{"compound": "magnesium copper selenide (MgCu2Se2)", "space_group": "No. 166", "system": "(11-20) slab, 3.9 Å film", "method": "PBEsol", "calculated direct band gap [eV]": 1.445}
{"compound": "In5GaAs3Sb3", "space_group": "No. 156", "system": "neutral indium vacancy (site 4 of 5), 36-atom cell, from the pure elements", "method": "optPBE-vdW", "remark": "doubtful: it includes the strain energy of another functional's geometry", "formation energy E_f [eV]": 2.6}
{"compound": "zirconium palladium aluminum antimonide (Zr2Pd2AlSb)", "space_group": "No. 122", "method": "r2SCAN", "cell volume per atom [Å^3/atom]": 21}
{"compound": "GdPtSi", "system": "(110) film, about 7 Å thick, with Au for the outermost Pt", "method": "HSE06", "calculated band gap [eV]": 0.0}